Calculated properties

r²SCAN molecular dynamics gives one impact of a neutral 14.3 eV Xe atom on Pt(111) without adsorbates (incident at 45° from the normal, on a line that passes 0.97 Å from Pt at the top and 1.34 Å from Pt at the top, slab at 0 K, depths below the host's highest atom, negative above it) (remark: one trajectory, not a mean) a kinetic energy of the projectile (at 90.3 fs) of 7.30 eV, a kinetic energy of the projectile (at 94.3 fs) of 6.00 eV, a kinetic energy of the projectile (at 133.7 fs) of 6.70 eV, a kinetic energy of the projectile (at 174.4 fs) of 7.13 eV, a kinetic energy of the projectile (at 234.7 fs) of 7.05 eV and a kinetic energy of the projectile (at 275.2 fs) of 7.00 eV.

r²SCAN molecular dynamics gives one impact of a neutral 15 eV Ar atom on Si(100)-(2×1), with one F on each dimer atom (incident along the normal, on a line that passes 1.31 Å from Si 2.5 Å below the top and 0.63 Å from Si 3.9 Å below the top, slab at 0 K, depths below the host's highest atom, negative above it) (remark: one trajectory, not a mean) a kinetic energy of the projectile (at 265.6 fs) of 3.10 eV.

r²SCAN molecular dynamics gives one impact of a neutral 15 eV He atom on W(100) without adsorbates (incident along the normal, on a line that passes 1.45 Å from W at the top and 1.70 Å from W at the top, slab at 0 K, depths below the host's highest atom, negative above it) (remark: one trajectory, not a mean) a kinetic energy of the projectile (at 0.5 fs) of 14.94 eV, a kinetic energy of the projectile (at 2.9 fs) of 14.78 eV, a kinetic energy of the projectile (at 5.4 fs) of 14.37 eV, a kinetic energy of the projectile (at 7.9 fs) of 13.39 eV, a kinetic energy of the projectile (at 10.5 fs) of 10.82 eV and a kinetic energy of the projectile (at 13.5 fs) of 8.01 eV.